formula; symmetry; case; functional; remark; result
trigonal Ga₈P₂As₃Sb₃; P3m1, no. 156; neutral Sb-on-As antisite (SbAs) (site 2 of 3), supercell of 48 atoms; r²SCAN; -; "mean radial displacement of the defect's first coordination shell (positive outward) 0.135 Å; max. displacement of host atoms 0.168 Å"
hexagonal NbMoCo₄; P-6m2, no. 187; -; BEEF-vdW; doubtful: the cells may be in different spin or electronic states, so their differences needn't come from the stated change; density of states N(E) averaged over approximately EF ± 0.4 eV 1.581 states/eV per atom
tetragonal MgCo₃Al₂; P4/mmm, no. 123; (110) face, d_slab = 4.0 Å; PBEsol+SOC; -; net magnetization 0.58 μ_B/atom
hexagonal Zr₃RhCo₂Ga₃; P-62m, no. 189; (10-10) face, d_slab = 18.0 Å; r²SCAN; -; E_vac − EF 4.03 eV
tetragonal VAu₃; I4/mmm, no. 139; neutral Au-on-vanadium antisite (Au_V), supercell of 32 atoms; GGA-PBEsol; -; "density of states N(E) averaged over approximately EF ± 0.4 eV 0.792 states/eV per atom; spin polarization near EF 12.57 %; net μ_spin per cell 3.041 μB; max. atomic spin moment ms 2.223 μB"
Ti3Ga; Pmmn; (100) surface, 4.6 Å film; r²SCAN; -; "average nearest-neighbor distance ⟨dNN⟩ 2.682 Å; geometric slab thickness excluding atomic radii 2.394 Å; closest atom–atom distance 2.636 Å"
Ba2Ir2Al7In; P2/m; -; GGA-PBEsol; -; "polycrystalline shear modulus in the Voigt-Reuss-Hill approximation 34.79 GPa; Young's modulus (Voigt–Reuss–Hill average) 87.47 GPa; max. Γ phonon freq. (computed cell) 469.1 1/cm; energy relative to the composition-weighted average of BaIrIn₄ and BaIrAl₄ in their Pmma forms 54.07 meV atom⁻¹; ν_VRH 0.257; aggregate compressional wave velocity VP 4.140 km s⁻¹"
U2N2Te; I4/mmm; (101) surface, 3.7 Å film; LDA; -; "density of states N(E) averaged over approximately EF ± 0.2 eV 2.892 states/eV per atom; spin polarization near EF 97.17 %; max. atomic spin moment ms 1.419 μB"
monoclinic SrCaW₂O₈; P2, no. 3; -; LDA; -; average volume per atom 12.7 Å³ per atom
monoclinic LaIBr; P2₁/m, no. 11; -; r2SCAN+D3(BJ); -; bulk modulus K 17 GPa
monoclinic Sn₂Ge₄SeTe₅; Pm, no. 6; neutral Te-on-Ge antisite (TeGe) (next to 1 Se and 5 Te), relative to the pure elements, supercell of 48 atoms; GGA-PBEsol; -; formation energy 1.06 eV
3R-molybdenum disulfide; -; substitutional As on the S site (AsS) (site 1 of 2), 5.56% As doping; LMBJ; -; "calculated largest Eg near the Fermi energy 0.783 eV; calculated occupied-unoccupied gap 0.000 eV"
tetragonal Ba₃Mg₄La; P4/mmm, no. 123; (110) face, d_slab = 11.7 Å; HSE; -; density of states N(E) averaged over approximately EF ± 0.2 eV 0.963 states/eV per atom
monoclinic ZrTiGe₂O₈; Cm, no. 8; neutral H at an interstitial site (Hᵢ), supercell of 36 atoms; LC-ωPBE; -; "calculated occupied-unoccupied gap 7.377 eV; net μ_spin per cell 1 μB; max. atomic spin moment ms 0.724 μB"
hexagonal CrRh₃; P6₃/mmc, no. 194; -; mBEEF; doubtful: it includes the strain energy of another functional's geometry; ΔHf -0.12 eV/atom
rhombohedral BaSr₂Cu; R3m, no. 160; -; r2SCAN+rVV10; -; density of states N(E) averaged over approximately EF ± 0.4 eV 0.997 states/eV per atom
tetragonal MnFeAl₄; P4/mmm, no. 123; -; HSE; -; calculated bandgap 0.00 eV
hexagonal PdNi₅; P-6m2, no. 187; (11-20) face, d_slab = 5.1 Å; HSE; -; calculated bandgap 0.00 eV
rhombohedral BaRhZn₂; R3m, no. 160; -; GGA-PBEsol; -; wavenumber of the lowest-lying optical phonon at the Brillouin zone centre (negative if imaginary) 41.65 1/cm
trigonal Ra₄Mg₄SbP₃H₄; P3m1, no. 156; -; GGA-PBEsol; -; ΔHf -0.72 eV/atom
Hf4NiSi; P4/mcc; neutral Hf-on-Ni antisite, 24-atom cell, from the pure elements; MACE-MPA-0 (machine-learned potential); -; formation energy 2.30 eV
tetragonal LaSc₅Zn₄; P4/mmm, no. 123; -; MACE-MPA-0 (machine-learned potential); -; bulk modulus K 47 GPa
tetragonal BaMnPF; P4/nmm, no. 129; (100) face, d_slab = 3.9 Å; HSE; -; calculated bandgap 0.00 eV
Sr₂PdAg; -; (110)-cut slab, roughly 13 Å in thickness, outermost Ag sites occupied by Au; HSE; doubtful; density of states N(E) averaged over approximately EF ± 0.2 eV 0.427 states/eV per atom